First-principles data

According to r2SCAN ΔSCF, an O atom (of a hydroxyl; neighbours In at 2.23 Å (which has 5 O), In at 2.26 Å (6 O), In at 2.31 Å (5 O); H at 0.995 Å; 1.0 Å from the defect) at interstitial H (charge +1; as a hydroxyl; nearest metals In at 2.6 Å, In at 2.6 Å, In at 2.7 Å, Ga at 2.8 Å and In at 3.0 Å) in amorphous InGaZnO_x (In/Ga/Zn molar ratio 4/2/3) (remark: a learned potential made the glass; without the cell's charged background, about 0.2 eV higher per unit of positive charge) has an O 1s BE shift vs. mean O BE of the defect-free film of 1.43 eV.